According to r²SCAN+rVV10, C8H5Mn2NO8 [P-1] has a bulk modulus of 35 GPa.
According to r²SCAN, Sc5Se4S [I4/m] has a perceptual lightness L* of 70, a CIELAB a* (+ red, − green) of 8, a colour coordinate b* of 46 and a C* (CIELAB color) of 47.